{"formula": "LuVHg", "sg": "Fmm2", "case": "under biaxial strain of -3% in the (010) plane", "xc": "DFT (PBEsol)", "volume [Å³ per atom]": 19}
{"formula": "MgZnO2", "sg": "P4mm", "case": "-1.5% uniaxial strain along [001]", "xc": "DFT (PBEsol)", "E_strained − E_unstrained [meV/atom]": 1.462, "uniaxial stress (tension positive) [GPa]": -3.254}